| Crystal | Case | Method | Remark | Result |
|---|---|---|---|---|
| amorphous SiO2 with 4.1 F per nm² | ligand transfer F* + SiCl(CH3)3 → Cl* + SiF(CH3)3, which hands Cl to a top Si atom (originally bonded to 3 O and 1 F), 1.45 nm² cell | transition-state theory on RPBE//r2SCAN+rVV10 | r2SCAN+rVV10 missed its lab check on barriers; one patch of a glass that a learned potential made; the surface is metastable, as it has a lower form | log10 of the pseudo-first-order rate constant in s⁻¹ per free site, from the gas at 1 Torr and 150 °C -28.3; log10 of the pseudo-first-order rate constant in s⁻¹ per free site, from the gas at 1 Torr and 250 °C -22.9; log10 of the pseudo-first-order rate constant in s⁻¹ per free site, from the gas at 1 Torr and 350 °C -19.1 |
| slab of Si(111) whose top-layer atoms are each capped with one Br | etch step (*Si)3SiBr + H2O(g) → (*Si)3Si(OH) + HBr(g) (H2O replacing Br), A_cell = 1.15 nm² | transition-state theory on RPBE//r2SCAN+rVV10 | r2SCAN+rVV10 missed its lab check on barriers; a higher saddle may lie on the way | common logarithm of the rate in s⁻¹ per empty site for crossing the barrier from the gas at 1 Torr and 25 °C -34.0; common logarithm of the rate in s⁻¹ per empty site for crossing the barrier from the gas at 1 Torr and 250 °C -18.8; common logarithm of the rate in s⁻¹ per empty site for crossing the barrier from the gas at 1 Torr and 600 °C -10.6 |